Task: estimate the r2SCAN result for C_i^0 in monoclinic Y6Rh5Ga (space group C2/m) (24-atom supercell, referenced to the pure elements).
Answer: defect formation enthalpy ΔH_f 0.66 eV

Q: What does r2SCAN give for V_Ir^0 in orthorhombic TaIrSi (space group Pnma) (24-atom supercell, referenced to the pure elements)?
A: The defect formation enthalpy ΔH_f is 2.91 eV.

Q: What does r2SCAN give for V_Ge^0 (site 2 of 3) in orthorhombic Ti3Nb3Ge4 (space group Amm2) (40-atom supercell, referenced to the pure elements)?
A: The defect formation enthalpy ΔH_f is 2.98 eV.

Q: What does PET-OMAD-S (machine-learned potential) give for Zr_Zn^0 (next to 4 Al, 4 Zn and 4 Zr) in orthorhombic Zr2Zn3Al3 (space group Pmmm) (32-atom supercell, referenced to the pure elements)?
A: The defect formation enthalpy ΔH_f is 1.17 eV.

Q: What does PET-OMat-S (machine-learned potential) give for H_i^0 in tetragonal ordered KNaS0.5Se0.5 (space group P4mm) (24-atom supercell, referenced to the pure elements)?
A: The defect formation enthalpy ΔH_f is 1.54 eV.

Task: estimate the PBEsol result for V_S^0 (site 4 of 4) in monoclinic CsIn5S8 (space group C2/m) (28-atom supercell, referenced to the pure elements).
Answer: defect formation enthalpy ΔH_f 2.11 eV

Q: What does HSE06 give for H_i^0 in rhombohedral Sc4Pd2AgIn (space group R-3m) (32-atom supercell, referenced to the pure elements) (remark: doubtful: it includes the strain energy of another functional's geometry)?
A: The defect formation enthalpy ΔH_f is -0.15 eV.

Q: What does HSE06 give for a neutral Y-on-Zn antisite in YIrZn4 (space group F-43m) (24-atom cell, from the pure elements) (remark: doubtful: it includes the strain energy of another functional's geometry)?
A: The defect formation enthalpy ΔH_f is 3.83 eV.

Task: estimate the PBEsol+SOC result for Sc_Rh^0 in cubic YScRhNi (space group F-43m) (32-atom supercell, referenced to the pure elements).
Answer: defect formation enthalpy ΔH_f 2.66 eV

Task: estimate the optB88-vdW result for V_Rh^0 in monoclinic La3Rh2Pt7 (space group C2/m) (36-atom supercell, referenced to the pure elements) (remark: doubtful: it includes the strain energy of another functional's geometry).
Answer: defect formation enthalpy ΔH_f 0.55 eV

Q: What does HSE06 give for a neutral V vacancy (site 4 of 5) in V11Mo (space group Immm) (24-atom cell, Mo-rich) (remark: doubtful: it includes the strain energy of another functional's geometry)?
A: The defect formation enthalpy ΔH_f is 2.98 eV.

Q: What does SevenNet-0 (machine-learned potential) give for V_Ga^0 (site 1 of 4) in rhombohedral InGa4NAs4 (space group R3m) (40-atom supercell, referenced to the pure elements)?
A: The defect formation enthalpy ΔH_f is 1.58 eV.

Q: What does BEEF-vdW give for V_O^0 (next to 2 Ga and 1 Sb) in orthorhombic MnGa2SbO8 (space group Cmmm) (24-atom supercell, referenced to the pure elements) (remark: doubtful: it includes the strain energy of another functional's geometry)?
A: The defect formation enthalpy ΔH_f is 0.93 eV.

Q: What does r2SCAN give for a neutral Zn vacancy (site 3 of 3) in CaAg2Zn9 (space group C2/m) (36-atom cell, from the pure elements) (remark: doubtful: a label or description may not fit the structure that was computed)?
A: The defect formation enthalpy ΔH_f is 0.33 eV.

Q: What does PBEsol give for Mg_Zn^0 in orthorhombic Sr5MgZn2 (space group Fmmm) (32-atom supercell, referenced to the pure elements)?
A: The defect formation enthalpy ΔH_f is 0.39 eV.

Q: What does PET-OMat-S (machine-learned potential) give for V_Sb^0 (next to 4 Ag and 2 Sn) in tetragonal AgSn4Sb5 (space group I4/mmm) (50-atom supercell, referenced to the pure elements)?
A: The defect formation enthalpy ΔH_f is 0.09 eV.